Compound & Space group & System & Theory & Frequency below which heat is carried (50%) [cm-1] & Frequency below which heat is carried (90%) [cm-1] \\
\hline
tetragonal Cu2GeMgTe4 & I-42m, #121 & 300 K & r2SCAN+rVV10 & 30 & 71 \\